At the PBEsol level, the hexagonal ZnTi6As2 (10-10) surface (space group P-62m, #189) (film thickness 17.8 Å) shows a surface energy of 2.1 J/m².
According to HSE06, the monoclinic ZnHg2Te3 (010) surface (space group Cc, #9) (film thickness 20.3 Å) has a surface energy of 0.2 J/m².
At the PBEsol level, the tetragonal In2Rh3Mg (110) surface (space group P4/mmm, #123) (film thickness 4.5 Å) shows a surface energy of 1.6 J/m².
At the rSCAN level, the (001) surface of KHgSe (space group C2/m) (21.7 Å film) (remark: doubtful: it includes the strain energy of another functional's geometry) shows a surface energy of 0.2 J/m².
At the PET-OMat-S (machine-learned potential) level, the rhombohedral Y3Se2 (10-11) surface (space group R-3c, #167) (film thickness 8.5 Å) shows a surface energy of 0.7 J/m².
According to MACE-MPA-0 (machine-learned potential), the trigonal BaSbAsO6 (11-20) surface (space group P312, #149) (film thickness 10.3 Å) has a surface energy of 0.7 J/m².
At the MACE-MPA-0 (machine-learned potential) level, the tetragonal PdFeNb2 (110) surface (space group P4/mmm, #123) (film thickness 4.0 Å) shows a surface energy of 1.9 J/m².
According to SevenNet-l3i5 (machine-learned potential), the orthorhombic Fe2GeO5 (001) surface (space group Cmcm, #63) (film thickness 4.7 Å) has a surface energy of 1.1 J/m².